## WMoP2Br2 (P-6m2), at 4 GPa
PW91 results
DOS near E_F (about ±0.2 eV): 0.828 states/eV per atom

## BiAlSe3 (R-3c)
DFT (LDA) results
remark: doubtful
DOS near E_F (about ±0.2 eV): 0.133 states/eV per atom

## Zr4C3N (R-3m)
DFT (r2SCAN) results
DOS near E_F (about ±0.2 eV): 0.154 states/eV per atom

## Ba2SnPbO6 (P4/mmm)
PBE+D3(BJ) results
remark: doubtful
DOS near E_F (about ±0.2 eV): 0.038 states/eV per atom

## HfTiSi2 (Cmmm)
PBEsol+SOC results
DOS near E_F (about ±0.2 eV): 0.467 states/eV per atom

## Nb2AsP (Imm2), under biaxial strain of +1% in the (100) plane
DFT-PBEsol results
DOS near E_F (about ±0.2 eV): 0.182 states/eV per atom
energy relative to the unstrained structure: 2.829 meV atom⁻¹
average in-plane stress (tensile positive): 2.991 GPa

## EuGe2-type calcium disilicide (P-3m1)
DFT-PBE results
DOS near E_F (about ±0.2 eV): 0.199 states/eV per atom
mean carrier speed at the Fermi energy: 6.506 10⁵ m/s

## AuMn2TiO4 (Pmmm)
DFT (LDA) results
DOS near E_F (about ±0.2 eV): 0.233 states/eV per atom
spin polarisation of the electronic states near the Fermi level: -63.08 %
highest spin moment of any atom: 4.195 μB

## PtTiN2 (R-3m)
PW91 results
DOS near E_F (about ±0.2 eV): 0.624 states/eV per atom
mean carrier speed at the Fermi energy: 3.823 10⁵ m/s

## Co2Ni (Cm), +3% uniaxial strain along [001]
DFT (r2SCAN) results
DOS near E_F (about ±0.2 eV): 0.837 states/eV per atom
spin polarisation of the electronic states near the Fermi level: -69.52 %
highest spin moment of any atom: 1.910 μB
energy relative to the unstrained structure: 7.330 meV atom⁻¹
uniaxial stress (tension positive): 7.334 GPa

## MoZrCN (P4/mmm)
AM05 results
DOS near E_F (about ±0.2 eV): 0.459 states/eV per atom
mean carrier speed at the Fermi energy: 6.037 10⁵ m/s

## L10 TiGa
DFT-PBEsol results
DOS near E_F (about ±0.2 eV): 0.703 states/eV per atom
mean carrier speed at the Fermi energy: 4.222 10⁵ m/s

## TiTa2Si6 (C222)
DFT (r2SCAN) results
DOS near E_F (about ±0.2 eV): 0.220 states/eV per atom

## ZrRuC (P-62m), -1.2% biaxial strain in the (11-20) plane
BLYP results
DOS near E_F (about ±0.2 eV): 0.527 states/eV per atom
energy relative to the unstrained structure: 4.614 meV atom⁻¹
average in-plane stress (tensile positive): -4.500 GPa

## TiMoTe4 (P-6m2)
rev-vdW-DF2 results
DOS near E_F (about ±0.2 eV): 0.324 states/eV per atom

## Zn6PAs3 (R-3m)
PBE+D3(BJ) results
remark: doubtful
DOS near E_F (about ±0.2 eV): 0.194 states/eV per atom

## MoGeSi (Cmcm)
r2SCAN+rVV10 results
remark: doubtful
DOS near E_F (about ±0.2 eV): 0.095 states/eV per atom

## LiPtGa2 (Fm-3m)
DFT-PBEsol results
DOS near E_F (about ±0.2 eV): 0.224 states/eV per atom
mean carrier speed at the Fermi energy: 10.81 10⁵ m/s
isotropically averaged Drude plasma energy: 7.141 eV
ρ_0λ averaged over transport directions: 11.09 10⁻¹⁶ Ω m²

## HfMoTiN3 (Imm2), under biaxial strain of +2% in the (001) plane
DFT-PBE results
DOS near E_F (about ±0.2 eV): 0.439 states/eV per atom
energy relative to the unstrained structure: 12.28 meV atom⁻¹
average in-plane stress (tensile positive): 9.243 GPa

## MoP2 (C2/m)
DFT-PBE results
DOS near E_F (about ±0.2 eV): 0.225 states/eV per atom

## TiSnSe (P3m1)
DFT (r2SCAN) results
DOS near E_F (about ±0.2 eV): 0.559 states/eV per atom
mean carrier speed at the Fermi energy: 4.452 10⁵ m/s

## Hf2MoSi6 (I4/mmm)
DFT-PBEsol results
DOS near E_F (about ±0.2 eV): 0.365 states/eV per atom

## RuCoH3 (Cmcm)
rSCAN results
DOS near E_F (about ±0.2 eV): 0.514 states/eV per atom
spin polarisation of the electronic states near the Fermi level: -65.05 %
highest spin moment of any atom: 1.580 μB

## Mg6AgSb (Amm2)
DFT (r2SCAN) results
DOS near E_F (about ±0.2 eV): 0.301 states/eV per atom